Calculated properties

HSE06 hybrid DFT predicts that the (10-11) surface of Ir2Pd3 (R-3m) (7.1 Å film) has a theoretical band-gap energy of 0.00 eV.

HSEsol gives rhombohedral BSeTa (R3̄m, rhombohedral) a theoretical band-gap energy of 0.00 eV.

HISS predicts that tetragonal RhSn₄ (I4₁/acd, tetragonal) has a theoretical band-gap energy of 0.00 eV.

HSE03 predicts that the (111) surface of Cu3Si (Pm-3m) (4.2 Å film) has a theoretical band-gap energy of 0.00 eV.

AM05 gives monoclinic Al₂O₆SrTi (C2/c, monoclinic) a theoretical band-gap energy of 4.03 eV.

SCAN+rVV10 predicts that a (110) surface slab of In₄Ti₅ (~7 Å thick, outermost In replaced by Pb) has a theoretical band-gap energy of 0.00 eV.

HSEsol+SOC gives tetragonal Cu₂HfSc₃ (110) (P4/mmm, tetragonal) (4.5 Å thick film) a theoretical band-gap energy of 0.00 eV.

HSE06 hybrid DFT gives monoclinic Al₄As₂GaSb₃ (010) (Cm, monoclinic) (8.4 Å thick film) a theoretical band-gap energy of 1.47 eV.

HSE12s gives tetragonal Mo₅Nb₂Ta (I4/mmm, tetragonal) a theoretical band-gap energy of 0.00 eV.

r2SCAN meta-GGA predicts that orthorhombic Ni₅Ru (010) (Pmmn, orthorhombic) (15.0 Å thick film) has a theoretical band-gap energy of 0.00 eV.

LDA (VWN) predicts that orthorhombic Br₃Pu (Cmcm, orthorhombic) (remark: doubtful) has a theoretical band-gap energy of 0.00 eV.

HISS predicts that tetragonal AuV₈ (100) (I4/mmm, tetragonal) (17.7 Å thick film) has a theoretical band-gap energy of 0.00 eV.

DFT (PBEsol) gives Pb4ZnSn3Se4Te4 (C2/m) a theoretical band-gap energy of 0.00 eV.

HSE06 hybrid DFT predicts that Zr2NbAg (P4/mmm) has a theoretical band-gap energy of 0.00 eV.

r2SCAN meta-GGA predicts that orthorhombic CrRh₂₀V₃ (Fmm2, orthorhombic) has a theoretical band-gap energy of 0.00 eV.

r²SCAN+SOC gives Pt2SSe3 (P21/m) (remark: doubtful: the gap is so narrow that the bands may be crossed or inverted) a theoretical band-gap energy of 0.07 eV.

HSE06 hybrid DFT predicts that tetragonal CaMgP₄Si₂ (I4̄, tetragonal) has a theoretical band-gap energy of 1.72 eV.

DFT (PBEsol) gives hexagonal Ag₃Cu (112̄0) (P6̄m2, hexagonal) (8.4 Å thick film) a theoretical band-gap energy of 0.00 eV.

HSE06 hybrid DFT gives tetragonal Mg₂SSeTe₂Zn₂ (P4̄, tetragonal) a theoretical band-gap energy of 2.70 eV.

DFT (PBEsol) gives tetragonal MoTi₂ (001) (I4/mmm, tetragonal) (14.1 Å thick film) a theoretical band-gap energy of 0.00 eV.

HISS predicts that SrPtO3 (R-3) has a theoretical band-gap energy of 4.05 eV.

rVV10 predicts that monoclinic Cl₄GaY (C2/m, monoclinic) has a theoretical band-gap energy of 2.59 eV.

HSE06 hybrid DFT predicts that the (100) surface of LaSnSe (I4/mmm) (8.4 Å film) has a theoretical band-gap energy of 0.00 eV.

r²SCAN+SOC predicts that the (101) surface of TiW4 (I4/m) (8.6 Å film) has a theoretical band-gap energy of 0.00 eV.

DFT-LDA predicts that monoclinic Pb₃SeTe₂ (010) (C2/c, monoclinic) (13.4 Å thick film) has a theoretical band-gap energy of 0.82 eV.

GW (G0W0 from r²SCAN) predicts that Sb6S4Se2Te3 (Cm) has a theoretical band-gap energy of 0.57 eV.

HSE06 hybrid DFT gives tetragonal C₂Y (001) (I4/mmm, tetragonal) (12.3 Å thick film) a theoretical band-gap energy of 0.00 eV. In the lab, bulk C2Y (CaC2 type (C11a), body-centred tetragonal, I4/mmm) shows a band gap of 0 eV (a metal, no gap).

r2SCAN meta-GGA gives a (110) film of Hf2RhZn (about 9 Å thick) a theoretical band-gap energy of 0.00 eV.

HSE12s predicts that the (101) surface of Ta3B2 (P4/mbm) (7.2 Å film) has a theoretical band-gap energy of 0.00 eV.

HISS predicts that the (110) surface of HgZn2S3 (P21) (7.6 Å film) has a theoretical band-gap energy of 3.27 eV.

r2SCAN meta-GGA predicts that a (001) surface slab of InMg₃Pd (~9 Å thick, indexed on the ordered crystal's axes) has a theoretical band-gap energy of 0.00 eV.

BEEF-vdW predicts that tetragonal AgBaSn (100) (P4/nmm, tetragonal) (9.7 Å thick film) has a theoretical band-gap energy of 0.00 eV.